DFT results

RPBE gives Nb_3/NH-TiN(111) (full NH layer on the next N sites) (unreacted with the surface) (remark: the same calculation in r2SCAN+rVV10 missed its lab check; rests on an intact structure that is metastable against reacting with the surface; an idealized termination) an E(heaped or upright) − E(flat-lying) of 1.11 eV.

DFT-PBEsol gives adsorbed Re cluster of size n = 6 on an isolated MoS2 monolayer with a 1/16 fraction of S vacancies in its top S plane (unreacted with the surface) (remark: the same calculation in r2SCAN+rVV10 missed its lab check; the flat form isn't level) an E(heaped or upright) − E(flat-lying) of -1.83 eV.

r2SCAN+rVV10 gives a supported Co_6 cluster on a single layer of MoTe2 (unreacted with the surface) (remark: this method missed its lab check; an atom lies within the surface; a larger cell may hold a lower, longer shape; rests on an intact structure that is metastable against reacting with the surface; the flat form isn't level) an E(heaped or upright) − E(flat-lying) of -0.77 eV.

rev-vdW-DF2 predicts that a 6-atom Ru cluster adsorbed on Si(111) whose top Si atoms each carry one CH3 (unreacted with the surface) (remark: the same calculation in r2SCAN+rVV10 missed its lab check; may include a change of the surface itself; an atom lies within the surface; the lowest form lies wholly beneath the top layer; the flat form isn't level) has an E(heaped or upright) − E(flat-lying) of 0.91 eV.

rev-vdW-DF2 predicts that the Au_2 cluster supported on bare rutile TiO2(110) (unreacted with the surface) (remark: the same calculation in r2SCAN+rVV10 missed its lab check; depends on the slab's thickness) has an E(heaped or upright) − E(flat-lying) of 0.61 eV.

r2SCAN+rVV10 gives a 4-atom Nb cluster on Mo(110) (unreacted with the surface) (remark: this method missed its lab check) an E(heaped or upright) − E(flat-lying) of 2.78 eV.

r2SCAN+rVV10 gives a supported Sb_3 cluster on bare ZrN(100) (unreacted with the surface) (remark: this method missed its lab check; the program warned about an electronic state) an E(heaped or upright) − E(flat-lying) of 1.28 eV.

rev-vdW-DF2 gives an adsorbed 2-atom Rh cluster on hydroxylated monoclinic-phase HfO2(-111) carrying 2.3 terminal and 2.3 bridging OH per nm² (unreacted with the surface) (remark: the same calculation in r2SCAN+rVV10 missed its lab check; rests on an intact structure that is metastable against reacting with the surface) an E(heaped or upright) − E(flat-lying) of 1.15 eV.

r2SCAN+rVV10 gives a 5-atom Re cluster on bare AlN(10-10) (unreacted with the surface) (remark: this method missed its lab check; a larger cell may hold a lower, longer shape) an E(heaped or upright) − E(flat-lying) of 0.26 eV.

DFT-PBEsol predicts that Au_6 on ML 1T-SnS2 (unreacted with the surface) (remark: the same calculation in r2SCAN+rVV10 missed its lab check) has an E(heaped or upright) − E(flat-lying) of -0.16 eV.

RPBE gives a 5-atom Mg cluster on bare C54-TiSi2(001) (unreacted with the surface) (remark: the same calculation in r2SCAN+rVV10 missed its lab check; rests on an intact structure that is metastable against reacting with the surface; the thin slab distorts; the surface is metastable, as it has a lower form) an E(heaped or upright) − E(flat-lying) of 0.24 eV.

HSE06+D3(BJ)//r2SCAN+rVV10 gives a 2-atom Zn cluster on bare GaN(10-10) (unreacted with the surface) (remark: the same calculation in r2SCAN+rVV10 missed its lab check) an E(heaped or upright) − E(flat-lying) of 0.49 eV.

rev-vdW-DF2 gives a supported Fe_2 cluster on bare MgO(100) (unreacted with the surface) (remark: the same calculation in r2SCAN+rVV10 missed its lab check; the heaped form may be barely stable, or a saddle) an E(heaped or upright) − E(flat-lying) of 0.44 eV.

r2SCAN+rVV10 gives a supported Fe_4 cluster on bare GaAs(110) (unreacted with the surface) (remark: this method missed its lab check; an atom lies within the surface; the two forms lie at unlike depths, so it's no preference of shape; rests on an intact structure that is metastable against reacting with the surface; its magnetic state differs between methods; the flat form isn't level) an E(heaped or upright) − E(flat-lying) of -0.55 eV.

RPBE gives Mn ad-cluster of 4 atoms on Ag(111) (unreacted with the surface) (remark: the same calculation in r2SCAN+rVV10 missed its lab check) an E(heaped or upright) − E(flat-lying) of 0.36 eV.

DFT-PBEsol gives Co_6 cluster on the bare (0001) surface of hexagonal La2O3 (unreacted with the surface) (remark: the same calculation in r2SCAN+rVV10 missed its lab check) an E(heaped or upright) − E(flat-lying) of -0.83 eV.

r2SCAN+rVV10 gives a 3-atom Mg cluster on monolayer 1T-PtSe2 (unreacted with the surface) (remark: this method missed its lab check; rests on an intact structure that is metastable against reacting with the surface) an E(heaped or upright) − E(flat-lying) of 0.12 eV.

DFT-PBEsol gives W_4/Gr (unreacted with the surface) (remark: the same calculation in r2SCAN+rVV10 missed its lab check) an E(heaped or upright) − E(flat-lying) of -1.14 eV.

rev-vdW-DF2 gives a supported Ti_5 cluster on a single layer of MoSe2 (unreacted with the surface) (remark: the same calculation in r2SCAN+rVV10 missed its lab check; rests on an intact structure that is metastable against reacting with the surface) an E(heaped or upright) − E(flat-lying) of -0.24 eV.

r2SCAN+rVV10 predicts that Fe ad-cluster of 4 atoms on Ir(111) (unreacted with the surface) (remark: this method missed its lab check) has an E(heaped or upright) − E(flat-lying) of 1.42 eV.

DFT-PBEsol predicts that a supported Rh_4 cluster on bare IrO2(110) (unreacted with the surface) (remark: the same calculation in r2SCAN+rVV10 missed its lab check; may include a change of the surface itself; the thin slab distorts) has an E(heaped or upright) − E(flat-lying) of 0.82 eV.

DFT-PBEsol predicts that In_4 supported on β-Si3N4 (10-10) with 4.5 NH2 per nm² and 4.5 NH per nm² (unreacted with the surface) (remark: the same calculation in r2SCAN+rVV10 missed its lab check; may include a change of the surface itself) has an E(heaped or upright) − E(flat-lying) of 0.52 eV.

r2SCAN+rVV10 predicts that a 4-atom Sn cluster on bare NiAl(110) (unreacted with the surface) (remark: this method missed its lab check) has an E(heaped or upright) − E(flat-lying) of 1.18 eV.

r2SCAN+rVV10 gives Nb ad-cluster of 4 atoms on Ti(0001) (unreacted with the surface) (remark: this method missed its lab check; the slab's magnetism may be an artefact) an E(heaped or upright) − E(flat-lying) of 1.50 eV.